InNbP2I2 (space group P2/m), at a pressure of 4.5 GPa
functional: r2SCAN+rVV10
density of states within about 0.2 eV of the Fermi level: 0.434 states/eV per atom

tungsten(IV) sulfide (WS2), free-standing 2D crystal, ε = +6% along the shortest lattice translation, zero transverse strain
functional: GGA-PBE
work function: 5.78 eV

MgCdAlGa3O8 (space group R3m)
functional: MACE-MPA-0 (machine-learned potential)
lowest optical phonon at the zone centre (negative if imaginary): 122.3 cm⁻¹

WMoP2I2 (space group Pmc21), at a pressure of 1 GPa
functional: r2SCAN+D3(BJ)
density of states within about 0.4 eV of the Fermi level: 0.546 states/eV per atom